PET-OMat-S (machine-learned potential) gives orthorhombic Sc₂Se₃ (scandium selenide) (space group Immm, orthorhombic) (uniaxial strain ∥ [010]: +1%) a softest optical mode frequency at q = 0 (negative if unstable) of 58.59 cm-1.
rVV10 gives monoclinic Hf₃PtSe₆Te₂ (space group P2/m, monoclinic) a softest optical mode frequency at q = 0 (negative if unstable) of -76.52 cm-1.